formula	symmetry	system	functional	remark	result
CaHfCu$_4$Al$_2$	No. 187	point defect $\mathrm{Ca_{Hf}}$ (q = 0), pure-element reservoirs, 32-atom supercell	DFT (r2SCAN)	-	formation energy E$_f$ 1.1 eV
Pd$_2$Au$_3$Sn$_2$	No. 12	(010) surface plane, d$_{slab}$ = 5.2 Å	DFT (r2SCAN)	-	workfunction 4.7 eV
Co2V2O7	C2/m	(010) surface, 12.7 Å film	hybrid DFT (HSE06)	doubtful	conduction band minimum below the vacuum level 4.1 eV
Na$_5$InS$_4$	No. 11	(100) surface plane, d$_{slab}$ = 13.4 Å	DFT-LDA	-	conduction band minimum below the vacuum level 2.5 eV